Computed values

Formula; System; Theory; Remark; Result
amorphous silicon oxycarbide with 9% C and no H (modelled as Si42C10O64); reaction Si-C + H2O → Si-OH + H-C of one molecule with one Si-C bond, at one 1.89 Å bond picked as typical, with the attacked Si bonded to 2 O and 2 C, and the leaving C to 4 Si at angles of 84°, 103° and 112° to the bond; r²SCAN+rVV10; "this method missed its lab check on reaction energies; the glass is a bond-switching model"; "reaction free energy ΔG (T = 25 °C, p = 1 bar for each gas) 0.31 eV; reaction free energy ΔG (T = 400 °C, p = 1 bar for each gas) 1.00 eV; reaction free energy ΔG (T = 900 °C, p = 1 bar for each gas) 1.88 eV"
In₂O₃ (amorphous); reaction In-O + HF → In-F + H-O of one molecule with one In-O bond, local geometry of one bond selected for a low transition state: length 2.08 Å, In–O–In angles involving it 118° and 119°, 5 O nearest neighbours at the attacked In, 3 In at the leaving O; r²SCAN+rVV10; "this method missed its lab check on reaction energies; a learned potential made the glass; other bonds change too; the search is unsure in glasses with a metal; the molecule falls apart with no barrier; the attacked bond doesn't fully break; the energy may include a settling of the glass"; "reaction free energy ΔG (T = 25 °C, p = 1 bar for each gas) -0.55 eV; reaction free energy ΔG (T = 400 °C, p = 1 bar for each gas) 0.05 eV; reaction free energy ΔG (T = 900 °C, p = 1 bar for each gas) 0.82 eV"
amorphous SiOCN (hydrogen content 11 at.%, cell composition Si₄₀O₄₀N₁₈C₁₀H₁₄); reaction Si-N + HF → Si-F + H-N of one molecule with one Si-N bond, for cleavage of one 1.73 Å bond selected for low transition-state energy, the Si under attack bound to 2 O, 1 N and 1 C, the leaving N to 3 Si at 107° and 135° from the bond; r²SCAN+rVV10; "this method missed its lab check on reaction energies; the glass is a bond-switching model; the attacked bond doesn't fully break"; "reaction free energy ΔG (T = 25 °C, p = 1 bar for each gas) 0.36 eV; reaction free energy ΔG (T = 400 °C, p = 1 bar for each gas) 0.95 eV; reaction free energy ΔG (T = 900 °C, p = 1 bar for each gas) 1.72 eV"
amorphous SiBCN with 8% H (modelled as Si28B24N54C8H10); reaction B-N + NH3 → B-NH2 + H-N of one molecule with one B-N bond, at one 1.51 Å bond picked for a low product, with the attacked B bonded to 3 N, and the leaving N to 1 B and 2 Si at angles of 96° and 105° to the bond; r²SCAN+rVV10; "this method missed its lab check on reaction energies; the glass is a bond-switching model; this glass's gap and easiest reactions may be those of defects"; "reaction free energy ΔG (T = 25 °C, p = 1 bar for each gas) -1.68 eV; reaction free energy ΔG (T = 400 °C, p = 1 bar for each gas) -1.08 eV; reaction free energy ΔG (T = 900 °C, p = 1 bar for each gas) -0.31 eV"
hydrogenated amorphous silicon carbide (a-SiC:H, 42 at.% H, Si₄₀C₄₄H₆₀ cell); reaction Si-Si + HF → Si-F + H-Si of one molecule with one Si-Si bond, one site selected for a low-lying transition state, d(Si–Si) = 2.4 Å, attacked Si with 3 C and 1 Si neighbors, leaving Si with 3 C and 1 Si, ∠ at the latter = 96°, 101° and 118° from this bond; r²SCAN+rVV10; "this method missed its lab check on reaction energies; the glass is a bond-switching model"; "reaction free energy ΔG (T = 25 °C, p = 1 bar for each gas) -0.45 eV; reaction free energy ΔG (T = 400 °C, p = 1 bar for each gas) 0.15 eV; reaction free energy ΔG (T = 900 °C, p = 1 bar for each gas) 0.93 eV"
hydrogenated amorphous silicon carbonitride (a-SiCN:H, 39 at.% H, Si₃₆N₂₂C₂₈H₅₄ cell); reaction Si-N + HCl → Si-Cl + H-N of one molecule with one Si-N bond, single representative site, d(Si–N) = 1.77 Å, attacked Si coordination: 1 N + 3 C, leaving N coordination: 3 Si, ∠Si–N–Si = 113° and 119° to the breaking bond; r²SCAN+rVV10; "this method missed its lab check on reaction energies; the glass is a bond-switching model"; "reaction free energy ΔG (T = 25 °C, p = 1 bar for each gas) 1.28 eV; reaction free energy ΔG (T = 400 °C, p = 1 bar for each gas) 1.84 eV; reaction free energy ΔG (T = 900 °C, p = 1 bar for each gas) 2.57 eV"
InGaZnO₄ (amorphous); reaction Zn-O + HF → Zn-F + H-O of one molecule with one Zn-O bond, for cleavage of one typical 1.99 Å bond between the Zn under attack (bound to 4 O) and the departing O (bound to 3 Zn and 1 In, at 107°, 108° and 126° to that bond); r²SCAN+rVV10; "this method missed its lab check on reaction energies; a learned potential made the glass; other bonds change too; the search is unsure in glasses with a metal; the molecule falls apart with no barrier"; "reaction free energy ΔG (T = 25 °C, p = 1 bar for each gas) 0.59 eV; reaction free energy ΔG (T = 400 °C, p = 1 bar for each gas) 1.17 eV; reaction free energy ΔG (T = 900 °C, p = 1 bar for each gas) 1.93 eV"
Si₂₈B₆P₄O₇₅ glass (a borophosphosilicate with Si, B and P in the atomic proportions 14:3:2); reaction P-O + HF → P-F + H-O of one molecule with one P-O bond, at a representative 1.56 Å P–O bond, attacked P coordinated by 4 O, leaving O by 1 P and 1 Si, P–O–Si angle 134°; r²SCAN+rVV10; "this method missed its lab check on reaction energies; the glass is a bond-switching model"; "reaction free energy ΔG (T = 25 °C, p = 1 bar for each gas) 0.87 eV; reaction free energy ΔG (T = 400 °C, p = 1 bar for each gas) 1.45 eV; reaction free energy ΔG (T = 900 °C, p = 1 bar for each gas) 2.20 eV"
a-SiN:H ([H] = 20 at.%, cell composition Si₄₄N₆₂H₂₆); reaction Si-N + H2S → Si-SH + H-N of one molecule with one Si-N bond, at one 1.79 Å bond picked for a low transition state, for a low product and as typical, with the attacked Si bonded to 1 H and 3 N, and the leaving N to 1 H and 2 Si at angles of 109° and 136° to the bond; r²SCAN+rVV10; "this method missed its lab check on reaction energies; the glass is a bond-switching model; includes a lasting rearrangement of the glass"; "reaction free energy ΔG (T = 25 °C, p = 1 bar for each gas) -0.43 eV; reaction free energy ΔG (T = 400 °C, p = 1 bar for each gas) 0.20 eV; reaction free energy ΔG (T = 900 °C, p = 1 bar for each gas) 0.99 eV"
OSG network (SiCOH) of composition Si₃₀C₁₀O₅₅H₃₀ with a third as many CH3 groups as silicon atoms; reaction Si-CH3 + HCl → Si-Cl + CH4 of one molecule with one Si-CH3 bond, single site chosen for a low-energy transition state: bond length 1.84 Å, Si under attack with 3 O and 1 C neighbors, departing C with 3 H and 1 Si neighbors and angles to the bond of 111°, 111° and 111°; r²SCAN+rVV10; "this method missed its lab check on reaction energies; the glass is a bond-switching model"; "reaction Gibbs energy including by-product desorption to the gas phase at 25 °C and 1 bar of each gas -0.91 eV; reaction Gibbs energy including by-product desorption to the gas phase at 400 °C and 1 bar of each gas -0.86 eV; reaction Gibbs energy including by-product desorption to the gas phase at 900 °C and 1 bar of each gas -0.76 eV"
B-doped silica glass with B/Si = 4/15 (simulated as Si₃₀B₈O₇₂); reaction B-O + H2O → B-OH + H-O of one molecule with one B-O bond, for one 1.37 Å B–O bond chosen for a low-energy transition state, attacked B bonded to 3 O, leaving O bonded to 1 B and 1 Si with a bond angle of 124°; r²SCAN+rVV10; "this method missed its lab check on reaction energies; the glass is a bond-switching model"; "reaction free energy ΔG (T = 25 °C, p = 1 bar for each gas) -0.13 eV; reaction free energy ΔG (T = 400 °C, p = 1 bar for each gas) 0.47 eV; reaction free energy ΔG (T = 900 °C, p = 1 bar for each gas) 1.22 eV"
SiN:H (Si-rich, amorphous, H content 13 at.%, model Si₅₂N₅₆H₁₆); reaction Si-N + H2O → Si-OH + H-N of one molecule with one Si-N bond, at one 1.81 Å bond picked for a low product, with the attacked Si bonded to 1 H, 2 N and 1 Si, and the leaving N to 3 Si at angles of 107° and 133° to the bond; r²SCAN+rVV10; "this method missed its lab check on reaction energies; the glass is a bond-switching model; includes a lasting rearrangement of the glass"; "reaction free energy ΔG (T = 25 °C, p = 1 bar for each gas) -0.75 eV; reaction free energy ΔG (T = 400 °C, p = 1 bar for each gas) -0.16 eV; reaction free energy ΔG (T = 900 °C, p = 1 bar for each gas) 0.58 eV"
amorphous Si₃₆F₈O₆₈ representing fluorosilicate glass (SiOF) with 7 at.% F; reaction Si-F + NH3 → Si-NH2 + HF of one molecule with one Si-F bond, attack at a single representative 1.58 Å bond, on a four-coordinate Si with F at 1.58 Å and O at 1.60, 1.62 and 1.62 Å, departing F bound to 1 Si; r²SCAN+rVV10; "this method missed its lab check on reaction energies; the glass is a bond-switching model"; "reaction Gibbs energy including by-product desorption to the gas phase at 25 °C and 1 bar of each gas 0.77 eV; reaction Gibbs energy including by-product desorption to the gas phase at 400 °C and 1 bar of each gas 0.74 eV; reaction Gibbs energy including by-product desorption to the gas phase at 900 °C and 1 bar of each gas 0.67 eV"
hydrogenated amorphous silicon (a-Si:H) containing 10% hydrogen (H₁₂Si₁₀₈ supercell); reaction Si-Si + H2O → Si-OH + H-Si of one molecule with one Si-Si bond, for one 2.34 Å bond taken as typical, between an attacked Si with 4 Si nearest neighbours and a leaving Si with 4, at 106°, 106° and 109° to the bond; r²SCAN+rVV10; "this method missed its lab check on reaction energies; a learned potential made the glass; other bonds change too; some cells of the glass have a lower form"; "reaction free energy ΔG (T = 25 °C, p = 1 bar for each gas) 1.86 eV; reaction free energy ΔG (T = 400 °C, p = 1 bar for each gas) 2.43 eV; reaction free energy ΔG (T = 900 °C, p = 1 bar for each gas) 3.14 eV"
hydrogenated amorphous silicon carbonitride (a-SiCN:H, 21 at.% H, Si₄₆N₃₂C₂₆H₂₈ cell); reaction Si-N + HF → Si-F + H-N of one molecule with one Si-N bond, single representative site, d(Si–N) = 1.73 Å, attacked Si coordination: 2 N + 2 C, leaving N coordination: 3 Si, ∠Si–N–Si = 121° and 122° to the breaking bond; r²SCAN+rVV10; "this method missed its lab check on reaction energies; the glass is a bond-switching model; this glass's gap and easiest reactions may be those of defects; the attacked bond doesn't fully break"; "reaction free energy ΔG (T = 25 °C, p = 1 bar for each gas) 1.29 eV; reaction free energy ΔG (T = 400 °C, p = 1 bar for each gas) 1.87 eV; reaction free energy ΔG (T = 900 °C, p = 1 bar for each gas) 2.63 eV"
Ga₂O₃ (amorphous); reaction Ga-O + H2O → Ga-OH + H-O of one molecule with one Ga-O bond, scissile bond of 1.79 Å chosen to give a low-energy product, attacked Ga center 4-fold coordinated by O, departing O 2-fold by Ga with a bond angle of 103°; r²SCAN+rVV10; "this method missed its lab check on reaction energies; a learned potential made the glass; other bonds change too; the search is unsure in glasses with a metal; the attacked bond doesn't fully break"; "reaction free energy ΔG (T = 25 °C, p = 1 bar for each gas) -0.79 eV; reaction free energy ΔG (T = 400 °C, p = 1 bar for each gas) -0.17 eV; reaction free energy ΔG (T = 900 °C, p = 1 bar for each gas) 0.60 eV"
porous organosilicate glass (SiCOH) with a CH3:Si ratio of 2:3 (Si₂₇C₁₈O₄₅H₅₄ model); reaction Si-O + H2O → Si-OH + H-O of one molecule with one Si-O bond, single site chosen for low product energy, bond length: 1.63 Å, attacked Si coordination: 3 O + 1 C, leaving O coordination: 2 Si, bond angle at that O: 160°; r²SCAN+rVV10; "this method missed its lab check on reaction energies; the glass is a bond-switching model"; "reaction free energy ΔG (T = 25 °C, p = 1 bar for each gas) 0.19 eV; reaction free energy ΔG (T = 400 °C, p = 1 bar for each gas) 0.81 eV; reaction free energy ΔG (T = 900 °C, p = 1 bar for each gas) 1.60 eV"
Si₄O₅N₂ (amorphous); reaction Si-O + H2O → Si-OH + H-O of one molecule with one Si-O bond, single site chosen for a low-energy transition state: bond length 1.64 Å, Si under attack with 3 O and 1 N neighbors, departing O with 2 Si neighbors and a bond angle of 94°; r²SCAN+rVV10; "this method missed its lab check on reaction energies; a learned potential made the glass"; "reaction free energy ΔG (T = 25 °C, p = 1 bar for each gas) -0.32 eV; reaction free energy ΔG (T = 400 °C, p = 1 bar for each gas) 0.27 eV; reaction free energy ΔG (T = 900 °C, p = 1 bar for each gas) 1.00 eV"
HfO₂ (amorphous); reaction Hf-O + HBr → Hf-Br + H-O of one molecule with one Hf-O bond, for one 1.92 Å Hf–O bond chosen for its low-energy transition state, attacked Hf coordinated by 7 O, leaving O by 2 Hf, Hf–O–Hf angle 113°; r²SCAN+rVV10; "this method missed its lab check on reaction energies; a learned potential made the glass; other bonds change too; the search is unsure in glasses with a metal; the molecule falls apart with no barrier; the attacked bond doesn't fully break"; "reaction free energy ΔG (T = 25 °C, p = 1 bar for each gas) 0.40 eV; reaction free energy ΔG (T = 400 °C, p = 1 bar for each gas) 1.01 eV; reaction free energy ΔG (T = 900 °C, p = 1 bar for each gas) 1.79 eV"
standard-density a-SiO₂ network prepared by the bond-switch technique; reaction Si-O + H2O → Si-OH + H-O of one molecule with one Si-O bond, for one representative 1.62 Å Si–O bond, attacked Si coordinated by 4 O, leaving O by 2 Si, Si–O–Si angle 157°; r²SCAN+rVV10; "this method missed its lab check on reaction energies; the glass is a bond-switching model"; "reaction free energy ΔG (T = 25 °C, p = 1 bar for each gas) 1.08 eV; reaction free energy ΔG (T = 400 °C, p = 1 bar for each gas) 1.71 eV; reaction free energy ΔG (T = 900 °C, p = 1 bar for each gas) 2.52 eV"
Si₃N₄ (amorphous); reaction Si-N + HCl → Si-Cl + H-N of one molecule with one Si-N bond, for one representative 1.65 Å Si–N bond, attacked Si coordinated by 4 N, leaving N by 2 Si, Si–N–Si angle 129°; r²SCAN+rVV10; "this method missed its lab check on reaction energies; a learned potential made the glass; other bonds change too; the molecule splits at another bond first; the attacked bond doesn't fully break"; "reaction free energy ΔG (T = 25 °C, p = 1 bar for each gas) 2.31 eV; reaction free energy ΔG (T = 400 °C, p = 1 bar for each gas) 2.94 eV; reaction free energy ΔG (T = 900 °C, p = 1 bar for each gas) 3.76 eV"
Si₃₂P₄O₇₄ model of phosphosilicate glass with one phosphorus atom per eight silicon atoms; reaction Si-O + H2O → Si-OH + H-O of one molecule with one Si-O bond, for one 1.63 Å Si–O bond chosen for its low-energy transition state, attacked Si coordinated by 4 O, leaving O by 2 Si, Si–O–Si angle 126°; r²SCAN+rVV10; "this method missed its lab check on reaction energies; the glass is a bond-switching model"; "reaction free energy ΔG (T = 25 °C, p = 1 bar for each gas) 0.02 eV; reaction free energy ΔG (T = 400 °C, p = 1 bar for each gas) 0.63 eV; reaction free energy ΔG (T = 900 °C, p = 1 bar for each gas) 1.41 eV"
Si₂N₂O (amorphous); reaction Si-N + HF → Si-F + H-N of one molecule with one Si-N bond, single site chosen for a low-energy transition state: bond length 1.63 Å, Si under attack with 3 N and 1 O neighbors, departing N with 2 Si neighbors and a bond angle of 126°; r²SCAN+rVV10; "this method missed its lab check on reaction energies; a learned potential made the glass; the molecule splits at another bond first; the attacked bond doesn't fully break"; "reaction free energy ΔG (T = 25 °C, p = 1 bar for each gas) -0.35 eV; reaction free energy ΔG (T = 400 °C, p = 1 bar for each gas) 0.24 eV; reaction free energy ΔG (T = 900 °C, p = 1 bar for each gas) 1.01 eV"
amorphous AlN; reaction Al-N + HF → Al-F + H-N of one molecule with one Al-N bond, at one 1.86 Å bond picked as typical, with the attacked Al bonded to 4 N, and the leaving N to 4 Al at angles of 84°, 112° and 136° to the bond; r²SCAN+rVV10; "this method missed its lab check on reaction energies; a learned potential made the glass; other bonds change too; the search is unsure in glasses with a metal; the molecule falls apart with no barrier; the attacked bond doesn't fully break"; "reaction free energy ΔG (T = 25 °C, p = 1 bar for each gas) 0.49 eV; reaction free energy ΔG (T = 400 °C, p = 1 bar for each gas) 1.09 eV; reaction free energy ΔG (T = 900 °C, p = 1 bar for each gas) 1.86 eV"